Computed values

We ran HSE06 on Pb2TlTaO6 (space group Fm-3m, cubic) and found that its calculated smallest direct gap is 3.333 eV.